When a V(Sc)^0 center (7-fold site) in Sc2SiS (Cmcm) (32-atom cell, from the pure elements) is calculated with r2SCAN meta-GGA, the defect formation enthalpy ΔH_f is 2.88 eV.
When KAuC2 (P4/mmm) is calculated with HSE06 hybrid DFT, the formation energy is 0.15 eV/atom.
We ran DFT (PBEsol) on a V(Pd)^0 center (site 3 of 5) in CrPd14Te (P4/mmm) (32-atom cell) (remark: doubtful) and found that its cell spin magnetic moment is 5.15 μ_B.
When a V(Ag)^0 center (site 2 of 2) in AgPS4 (P-1) (36-atom cell, from the pure elements) is calculated with rVV10, the defect formation enthalpy ΔH_f is 1.33 eV.
We ran rVV10 on a neutral Sn vacancy in SnMoTe4 (P-6m2) (24-atom cell, from the pure elements) (remark: doubtful) and found that its defect formation enthalpy ΔH_f is 0.28 eV.
When an In(Hg) center in Cu2HgI4 (P-42m) (1 in 4) is calculated with DFT (PBEsol), the energy of substitution is 0.11 eV.
We ran r2SCAN meta-GGA on the Cr2Fe5 (101) surface (I4/mmm) (8.4 Å film) (remark: doubtful) and found that its magnetic moment per atom is 2.12 μB per atom.
When the LaZnPO (101) surface (P4/nmm) (7.3 Å film) is calculated with r2SCAN meta-GGA, the ionization potential (IP) is 3.00 eV.